{"formula": "H2* dissociation to 2 H* on Rh(111) pre-covered with 11.9 F atoms/nm²", "case": "supercell area of 1.01 nm²", "xc": "rev-vdW-DF2", "remark": "not checked against measurements", "reaction energy (each species adsorbed separately) [eV]": 0.64}
{"formula": "superlattice of alternating (001) layers of anatase TiO2 and GeO2", "case": "repeat unit of 2 then 1 cation planes, zero applied stress, space group C2/c, ideal anatase parent-cell axes, a ≤ b", "xc": "r2SCAN+rVV10", "remark": "this method missed its lab check", "soft-mode frequency along a [cm-1]": 284, "soft-mode frequency along b [cm-1]": 284, "soft-mode frequency along c [cm-1]": 431, "soft-mode share of the ionic permittivity along a": 0.14, "soft-mode share of the ionic permittivity along b": 0.14, "soft-mode share of the ionic permittivity along c": 0.98}
{"formula": "an extra Zr atom in amorphous Ta40W35Si25", "case": "relaxed from the largest voids, mean over sites", "xc": "r2SCAN meta-GGA", "remark": "a learned potential made the glass", "Bader charge of Zr (at rest) [e]": 1.09, "Bader volume of Zr (at rest) [Å³]": 14.2, "magnetic moment of Zr (at rest) [μB]": 0, "distance from Zr to its nearest atom (at rest) [Å]": 2.57}
{"formula": "4H-silicon carbide", "case": "defect pair of a substitutional Cl impurity at the C site and a substitutional vanadium impurity at the Si site, 4H polytype, charge +3, spin 1/2, on the quasi-cubic site of C and the quasi-cubic site of Si, about Cs symmetry, nucleus: C with 3 Si at 1.87 to 1.92 Å and 1 V at 1.88 Å, 1.88 Å from the atom with the most spin", "xc": "PBEsol on HSE06 geometries", "isotropic ¹³C hyperfine coupling a [MHz]": -11.5, "axial ¹³C hyperfine coupling b (A∥ = a + 2b) [MHz]": -1.43, "net spin on the atom (in its Voronoi cell) [electrons]": -0.026}